At the PBEsol + harmonic transition-state theory on rescaled r2SCAN geometries and vibrations level, interstitial F diffusion in N5 Ta4 in I4/m (via kick-out of N by F, along the fastest direction [001], p(F2) = 1 bar, assuming a dilute solution and no compound formation) (remark: not checked against measurements; one hop wasn't confirmed by a DFT saddle, so a barrier may be higher) shows a log10 of the permeability in atoms/(m s) (100 °C) of -32.6, a log10 of the permeability in atoms/(m s) (400 °C) of -9.9 and a log10 of the permeability in atoms/(m s) (800 °C) of 0.6. According to r2SCAN+rVV10 + harmonic transition-state theory on rescaled r2SCAN geometries and vibrations, interstitial F diffusion in cobalt disilicide (CoSi2) in Fm-3m (exposed to F2 at 1 bar, extrapolated from infinite dilution, ignoring compound formation) (remark: not checked against measurements; reaching this path from the most stable site may cost more; beyond the dilute limit, so only a formal value) has a log10 of the permeability in atoms/(m s) (100 °C) of 6.7, a log10 of the permeability in atoms/(m s) (400 °C) of 12.0 and a log10 of the permeability in atoms/(m s) (800 °C) of 14.5. At the r2SCAN+rVV10 + harmonic transition-state theory on rescaled r2SCAN geometries and vibrations level, interstitial P diffusion in rhodium monosilicide (RhSi) in Pnma (P on the Si site with that atom kicked out in the ground state, along the fastest diffusion direction, [010], at 1 bar P2, assuming a dilute solution and no compound formation) (remark: not checked against measurements; the lowest interstitial has a host atom off its site, which may take a high barrier to reach; in the undisturbed crystal it would dissolve less, bind to vacancies more strongly and perhaps move faster; one saddle of the network is mostly a move of host atoms, with an assumed prefactor; one hop wasn't confirmed by a DFT saddle, so a barrier may be higher; reaching this path from the most stable site may cost more) shows a log10 of the permeability in atoms/(m s) (100 °C) of -16.3, a log10 of the permeability in atoms/(m s) (400 °C) of -1.6 and a log10 of the permeability in atoms/(m s) (800 °C) of 5.4. At the PBEsol + harmonic transition-state theory on rescaled r2SCAN geometries and vibrations level, interstitial F diffusion in molybdenum monophosphide (MoP) in P-6m2 (along [001], the fastest diffusion direction, p(HF) = p(H2) = 1 bar, assuming a dilute solution and no compound formation) (remark: not checked against measurements) shows a log10 of the permeability in atoms/(m s) (100 °C) of -64.3, a log10 of the permeability in atoms/(m s) (400 °C) of -27.5 and a log10 of the permeability in atoms/(m s) (800 °C) of -10.4. According to PBEsol + harmonic transition-state theory on rescaled r2SCAN geometries and vibrations, interstitial S diffusion in tungsten mononitride (WN) in Pm-3m (S_N at rest (N ejected), p(H2S) = p(H2) = 1 bar, infinite dilution, compound formation suppressed) (remark: not checked against measurements; the lowest interstitial has a host atom off its site, which may take a high barrier to reach; in the undisturbed crystal it would dissolve less, bind to vacancies more strongly and perhaps move faster; one saddle of the network is mostly a move of host atoms, with an assumed prefactor; a lower path may have been missed) has a log10 of the permeability in atoms/(m s) (100 °C) of -76.9, a log10 of the permeability in atoms/(m s) (400 °C) of -34.0 and a log10 of the permeability in atoms/(m s) (800 °C) of -13.9. At the RPBE + harmonic transition-state theory on rescaled r2SCAN geometries and vibrations level, interstitial C diffusion in divanadium nitride (V2N) in P-31m (via kick-out of N by C, along the fastest direction [001], p(CH4) = p(H2) = 1 bar, assuming a dilute solution and no compound formation) (remark: not checked against measurements; the lowest interstitial has a host atom off its site, which may take a high barrier to reach; in the undisturbed crystal it would dissolve less, bind to vacancies more strongly and perhaps move faster; one saddle of the network is mostly a move of host atoms, with an assumed prefactor) shows a log10 of the permeability in atoms/(m s) (100 °C) of -20.4 and a log10 of the permeability in atoms/(m s) (400 °C) of 0.9. At the RPBE + harmonic transition-state theory on rescaled r2SCAN geometries and vibrations level, interstitial P diffusion in tungsten silicide (WSi2) in I4/mmm (via kick-out of Si by P, along the fastest direction [001], p(PH3) = p(H2) = 1 bar, assuming a dilute solution and no compound formation) (remark: not checked against measurements; reaching this path from the most stable site may cost more) shows a log10 of the permeability in atoms/(m s) (100 °C) of -75.0, a log10 of the permeability in atoms/(m s) (400 °C) of -31.0 and a log10 of the permeability in atoms/(m s) (800 °C) of -10.4. At the r2SCAN + harmonic transition-state theory level, interstitial Cl diffusion in Ru1 Ti1 in Pm-3m (exposed to Cl2 at 1 bar, extrapolated from infinite dilution, ignoring compound formation) (remark: not checked against measurements) shows a log10 of the permeability in atoms/(m s) (100 °C) of -68.5, a log10 of the permeability in atoms/(m s) (400 °C) of -30.1 and a log10 of the permeability in atoms/(m s) (800 °C) of -12.3. At the RPBE + harmonic transition-state theory on rescaled r2SCAN geometries and vibrations level, interstitial I diffusion in ruthenium monoaluminide (RuAl) in Pm-3m (ground state I on an Al site with the Al atom pushed out, 1 bar I2, dilute limit, no compound formation) (remark: not checked against measurements; the lowest interstitial has a host atom off its site, which may take a high barrier to reach; the small cell strains the interstitial, raising its energy; the small cell strains the saddle, raising its energy; reaching this path from the most stable site may cost more) shows a log10 of the permeability in atoms/(m s) (100 °C) of -114.3, a log10 of the permeability in atoms/(m s) (400 °C) of -55.5 and a log10 of the permeability in atoms/(m s) (800 °C) of -28.2. According to PBEsol + harmonic transition-state theory on rescaled r2SCAN geometries and vibrations, interstitial I diffusion in titanium monosilicide (TiSi) in Pnma (I on the Si site with that atom kicked out in the ground state, along the fastest diffusion direction, [100], at 1 bar I2, assuming a dilute solution and no compound formation) (remark: not checked against measurements; the lowest interstitial has a host atom off its site, which may take a high barrier to reach; in the undisturbed crystal it would dissolve less, bind to vacancies much more strongly and perhaps move faster; the small cell strains the interstitial, raising its energy; the small cell strains the saddle, raising its energy; one saddle of the network is mostly a move of host atoms, with an assumed prefactor) has a log10 of the permeability in atoms/(m s) (100 °C) of -110.8, a log10 of the permeability in atoms/(m s) (400 °C) of -53.6 and a log10 of the permeability in atoms/(m s) (800 °C) of -27.0. According to r2SCAN+rVV10 + harmonic transition-state theory on rescaled r2SCAN geometries and vibrations, interstitial P diffusion in cobalt monoaluminide (CoAl) in Pm-3m (p(PH3) = p(H2) = 1 bar, assuming a dilute solution and no compound formation) (remark: not checked against measurements; run without spin, though r2SCAN would give the crystal moments; the small cell strains the interstitial, raising its energy; the small cell strains the saddle, raising its energy) has a log10 of the permeability in atoms/(m s) (100 °C) of -62.9, a log10 of the permeability in atoms/(m s) (400 °C) of -24.6 and a log10 of the permeability in atoms/(m s) (800 °C) of -6.8. At the r2SCAN + harmonic transition-state theory level, Br migration by the interstitial mechanism in Ni3Si in Pm-3m (at rest Br takes a site of Si and pushes that atom out, under 1 bar of Br2, as if the solution stayed dilute and no compound formed) (remark: not checked against measurements; the small cell strains the interstitial, raising its energy; the small cell strains the saddle, raising its energy; one saddle of the network is mostly a move of host atoms, with an assumed prefactor; reaching this path from the most stable site may cost more) shows a log10 of the permeability in atoms/(m s) (100 °C) of -97.5, a log10 of the permeability in atoms/(m s) (400 °C) of -46.3 and a log10 of the permeability in atoms/(m s) (800 °C) of -22.5. At the r2SCAN+rVV10 + harmonic transition-state theory on rescaled r2SCAN geometries and vibrations level, interstitial F diffusion in pentatitanium trisilicide (Ti5Si3) in P63/mcm (along [001], the fastest diffusion direction, p(HF) = p(H2) = 1 bar, assuming a dilute solution and no compound formation) (remark: not checked against measurements; beyond the dilute limit, so only a formal value) shows a log10 of the permeability in atoms/(m s) (100 °C) of 12.6, a log10 of the permeability in atoms/(m s) (400 °C) of 14.6 and a log10 of the permeability in atoms/(m s) (800 °C) of 15.6.